Simulation summary

SevenNet-0 (machine-learned potential) predicts that Cs2RbMg3H9 (R-3m) (-1% uniaxial strain along [11-20]) has a ΔE vs. the undeformed cell of 0.151 meV per atom and a σ$_{uniaxial}$ (tensile > 0) of -0.296 GPa.